Computed values

Task: estimate the LAK + Boltzmann transport with a constant mean free path result for Ru2NbAl in Fm-3m (r2SCAN structure) (remark: the same calculation in r2SCAN missed its lab check; its Fermi surface is small, so slight doping could change this greatly; it has a gap, or nearly one, in some functional, so may be no metal).
Answer: apparent charge-carrier density from the modulus of the mean Hall constant at 295 K 0.0665 ×10²² cm⁻³ and Hall mobility at 295 K normalized to a 1 nm mean free path 2.06 cm² V⁻¹ s⁻¹

Task: estimate the LAK + Boltzmann transport with a constant mean free path result for the scandium iridium germanide Sc$_{4}$Ir$_{7}$Ge$_{6}$ in Im$\bar{3}$m (cell and coordinates from the r²SCAN meta-GGA) (remark: the same calculation in r2SCAN missed its lab check).
Answer: apparent charge-carrier density from the modulus of the mean Hall constant at 295 K 14.1 ×10²² cm⁻³ and Hall mobility at 295 K normalized to a 1 nm mean free path 0.177 cm² V⁻¹ s⁻¹

Q: What does HSE06 + Boltzmann transport with a constant mean free path give for intermetallic LuAu$_{3}$Al$_{7}$ in R$\bar{3}$c (cell and coordinates from the r²SCAN meta-GGA) (remark: the same calculation in r2SCAN missed its lab check; so anisotropic that a polycrystal's value can lie far from the mean)?
A: The apparent charge-carrier density from the modulus of the mean Hall constant at 295 K is 0.671 ×10²² cm⁻³ and the Hall mobility at 295 K normalized to a 1 nm mean free path is 3.35 cm² V⁻¹ s⁻¹.

Task: estimate the LAK + Boltzmann transport with a constant mean free path result for the platinum mercury phosphide Pt$_{5}$HgP in P4/mmm (cell and coordinates from the r²SCAN meta-GGA) (remark: the same calculation in r2SCAN missed its lab check).
Answer: apparent charge-carrier density from the modulus of the mean Hall constant at 295 K 1.70 ×10²² cm⁻³ and Hall mobility at 295 K normalized to a 1 nm mean free path 2.29 cm² V⁻¹ s⁻¹

Q: What does LAK + Boltzmann transport with a constant mean free path give for intermetallic LaAuAl in Pnma (relaxed using the r2SCAN functional, b the shortest axis and a the longest) (remark: the same calculation in r2SCAN missed its lab check)?
A: The apparent charge-carrier density from the modulus of the mean Hall constant at 295 K is 5.74 ×10²² cm⁻³ and the Hall mobility at 295 K normalized to a 1 nm mean free path is 0.601 cm² V⁻¹ s⁻¹.

Q: What does HSE06 + Boltzmann transport with a constant mean free path give for K2Cu5Te5 in Cmcm (r2SCAN structure, axes a < b < c) (remark: the same calculation in r2SCAN missed its lab check; without dispersion, so weakly bound layers or chains may lie too far apart; may not be converged; so anisotropic that a polycrystal's value can lie far from the mean; numerically unsure, as it hardly conducts in one direction)?
A: The apparent charge-carrier density from the modulus of the mean Hall constant at 295 K is 0.308 ×10²² cm⁻³.

Task: estimate the HSE06 + Boltzmann transport with a constant mean free path result for intermetallic Au$_{2}$ScAl in Fm$\bar{3}$m (cell and coordinates from the r²SCAN meta-GGA) (remark: the same calculation in r2SCAN missed its lab check).
Answer: apparent charge-carrier density from the modulus of the mean Hall constant at 295 K 4.25 ×10²² cm⁻³ and Hall mobility at 295 K normalized to a 1 nm mean free path 1.37 cm² V⁻¹ s⁻¹

Q: What does HSE06 + Boltzmann transport with a constant mean free path give for the palladium thallium selenide Pd$_{5}$TlSe in P4/mmm (cell and coordinates from the r²SCAN meta-GGA) (remark: the same calculation in r2SCAN missed its lab check)?
A: The apparent charge-carrier density from the modulus of the mean Hall constant at 295 K is 1.25 ×10²² cm⁻³ and the Hall mobility at 295 K normalized to a 1 nm mean free path is 2.38 cm² V⁻¹ s⁻¹.

Task: estimate the r2SCAN + Boltzmann transport with a constant mean free path result for B2 RuHf (cell and coordinates from the r²SCAN meta-GGA) (remark: this method missed its lab check).
Answer: apparent charge-carrier density from the modulus of the mean Hall constant at 295 K 1.48 ×10²² cm⁻³ and Hall mobility at 295 K normalized to a 1 nm mean free path 1.82 cm² V⁻¹ s⁻¹

Task: estimate the LAK + Boltzmann transport with a constant mean free path result for intermetallic YAuIn in P$\bar{6}$2m (cell and coordinates from the r²SCAN meta-GGA) (remark: the same calculation in r2SCAN missed its lab check; so anisotropic that a polycrystal's value can lie far from the mean).
Answer: apparent charge-carrier density from the modulus of the mean Hall constant at 295 K 0.337 ×10²² cm⁻³

Task: estimate the LAK + Boltzmann transport with a constant mean free path result for β-WB in Cmcm (r2SCAN structure, axes c < a < b) (remark: the same calculation in r2SCAN missed its lab check).
Answer: apparent charge-carrier density from the modulus of the mean Hall constant at 295 K 8.84 ×10²² cm⁻³ and Hall mobility at 295 K normalized to a 1 nm mean free path 0.978 cm² V⁻¹ s⁻¹

Task: estimate the HSE06 + Boltzmann transport with a constant mean free path result for Sc5Pt9Si7 in P-6 (r2SCAN structure) (remark: the same calculation in r2SCAN missed its lab check; so anisotropic that a polycrystal's value can lie far from the mean).
Answer: apparent charge-carrier density from the modulus of the mean Hall constant at 295 K 0.443 ×10²² cm⁻³ and Hall mobility at 295 K normalized to a 1 nm mean free path 1.99 cm² V⁻¹ s⁻¹

Q: What does LAK + Boltzmann transport with a constant mean free path give for intermetallic CrGa$_{4}$ in Im$\bar{3}$m (cell and coordinates from the r²SCAN meta-GGA) (remark: the same calculation in r2SCAN missed its lab check; the mean Hall coefficient's sign depends on the scattering that is assumed; may not be converged)?
A: The apparent charge-carrier density from the modulus of the mean Hall constant at 295 K is 0.109 ×10²² cm⁻³ and the Hall mobility at 295 K normalized to a 1 nm mean free path is 4.91 cm² V⁻¹ s⁻¹.

Q: What does HSE06 + Boltzmann transport with a constant mean free path give for the tungsten nickel phosphide WNiP in P$\bar{6}$2m (cell and coordinates from the r²SCAN meta-GGA) (remark: the same calculation in r2SCAN missed its lab check)?
A: The apparent charge-carrier density from the modulus of the mean Hall constant at 295 K is 1.44 ×10²² cm⁻³ and the Hall mobility at 295 K normalized to a 1 nm mean free path is 2.63 cm² V⁻¹ s⁻¹.

Task: estimate the HSE06 + Boltzmann transport with a constant mean free path result for the yttrium cadmium germanide Y$_{2}$CdGe$_{2}$ in P4/mbm (cell and coordinates from the r²SCAN meta-GGA) (remark: the same calculation in r2SCAN missed its lab check).
Answer: apparent charge-carrier density from the modulus of the mean Hall constant at 295 K 1.08 ×10²² cm⁻³ and Hall mobility at 295 K normalized to a 1 nm mean free path 1.85 cm² V⁻¹ s⁻¹

Task: estimate the PBEsol + Boltzmann transport with a constant mean free path result for the magnesium rhodium arsenide MgRh$_{6}$As$_{4}$ in P$\bar{6}$m2 (cell and coordinates from the r²SCAN meta-GGA) (remark: the same calculation in r2SCAN missed its lab check).
Answer: apparent charge-carrier density from the modulus of the mean Hall constant at 295 K 2.39 ×10²² cm⁻³ and Hall mobility at 295 K normalized to a 1 nm mean free path 1.26 cm² V⁻¹ s⁻¹

Task: estimate the PBEsol + Boltzmann transport with a constant mean free path result for B20 GaPt (cell and coordinates from the r²SCAN meta-GGA) (remark: the same calculation in r2SCAN missed its lab check).
Answer: apparent charge-carrier density from the modulus of the mean Hall constant at 295 K 0.504 ×10²² cm⁻³ and Hall mobility at 295 K normalized to a 1 nm mean free path 4.76 cm² V⁻¹ s⁻¹

Task: estimate the PBEsol + Boltzmann transport with a constant mean free path result for tetragonal BaNi2As2 in I4/mmm (r2SCAN structure) (remark: the same calculation in r2SCAN missed its lab check; so anisotropic that a polycrystal's value can lie far from the mean).
Answer: apparent charge-carrier density from the modulus of the mean Hall constant at 295 K 14.9 ×10²² cm⁻³ and Hall mobility at 295 K normalized to a 1 nm mean free path 0.371 cm² V⁻¹ s⁻¹

Task: estimate the PBEsol + Boltzmann transport with a constant mean free path result for Li2AuSn in F-43m (r2SCAN structure) (remark: the same calculation in r2SCAN missed its lab check).
Answer: apparent charge-carrier density from the modulus of the mean Hall constant at 295 K 2.77 ×10²² cm⁻³ and Hall mobility at 295 K normalized to a 1 nm mean free path 1.88 cm² V⁻¹ s⁻¹

Task: estimate the r2SCAN + spin-orbit coupling + Boltzmann transport with a constant mean free path result for the lutetium nickel phosphide LuNi$_{4}$P$_{2}$ in P4$_{2}$/mnm (cell and coordinates from the r²SCAN meta-GGA) (remark: the same calculation in r2SCAN missed its lab check).
Answer: apparent charge-carrier density from the modulus of the mean Hall constant at 295 K 2.21 ×10²² cm⁻³ and Hall mobility at 295 K normalized to a 1 nm mean free path 1.62 cm² V⁻¹ s⁻¹

Q: What does r2SCAN + spin-orbit coupling + Boltzmann transport with a constant mean free path give for the yttrium aluminum silicide Y$_{2}$Al$_{3}$Si$_{2}$ in C2/m (relaxed using the r2SCAN functional, b the shortest axis and a the longest) (remark: the same calculation in r2SCAN missed its lab check)?
A: The apparent charge-carrier density from the modulus of the mean Hall constant at 295 K is 1.28 ×10²² cm⁻³ and the Hall mobility at 295 K normalized to a 1 nm mean free path is 2.50 cm² V⁻¹ s⁻¹.

Task: estimate the HSE06 + Boltzmann transport with a constant mean free path result for CaCd2 in P63/mmc (r2SCAN structure) (remark: the same calculation in r2SCAN missed its lab check).
Answer: apparent charge-carrier density from the modulus of the mean Hall constant at 295 K 0.605 ×10²² cm⁻³ and Hall mobility at 295 K normalized to a 1 nm mean free path 5.39 cm² V⁻¹ s⁻¹

Q: What does r2SCAN + spin-orbit coupling + Boltzmann transport with a constant mean free path give for cubic perovskite BaNbO3 in Pm-3m (r2SCAN structure) (remark: the same calculation in r2SCAN missed its lab check)?
A: The apparent charge-carrier density from the modulus of the mean Hall constant at 295 K is 1.93 ×10²² cm⁻³ and the Hall mobility at 295 K normalized to a 1 nm mean free path is 2.10 cm² V⁻¹ s⁻¹.

Task: estimate the r2SCAN + spin-orbit coupling + Boltzmann transport with a constant mean free path result for the hafnium germanide Hf$_{3}$Ge$_{2}$ in P4/mbm (cell and coordinates from the r²SCAN meta-GGA) (remark: the same calculation in r2SCAN missed its lab check).
Answer: apparent charge-carrier density from the modulus of the mean Hall constant at 295 K 4.49 ×10²² cm⁻³ and Hall mobility at 295 K normalized to a 1 nm mean free path 0.843 cm² V⁻¹ s⁻¹